Simulation summary

We ran r²SCAN on Pt2Rh3W3 in Pmmm, orthorhombic and found that its W 5d partial density of states at the Fermi level per eV per W atom is 0.62, its Rh 4d partial density of states at the Fermi level per eV per Rh atom is 0.59 and its Pt 5d partial density of states at the Fermi level per eV per Pt atom is 0.34.

We ran r²SCAN on AlLa3 in Pm-3m, cubic and found that its La 5d partial density of states at the Fermi level per eV per La atom is 1.38, its La 4f partial density of states at the Fermi level per eV per La atom is 0.16 and its Al 3p partial density of states at the Fermi level per eV per Al atom is 0.80.